According to r²SCAN, Hf₂MnRh [P4/mmm] (+0.8% [110] uniaxial strain) has a lattice parameter a of 3.199 Å, a c of 6.382 Å, a density ρ of 13.09 g/cm3, a mean distance to the closest neighbouring atom of 2.736 Å, a min. Mn–1NN distance of 2.714 Å and a maximum first-shell Mn–neighbour separation r_max of 2.736 Å.
According to HSE06, Rb₃BiSe₄ [I4̄3m] has a formation enthalpy of -0.85 eV atom⁻¹.
According to DD-RSH-CAM, NaBO₂ [Cmc2₁] (+3% [010] uniaxial strain) has a calculated Eg^dir of 9.468 eV.
At the LDA level, SnZnS2 [R3m] shows a volume per atom of 22.7 Å³ per atom.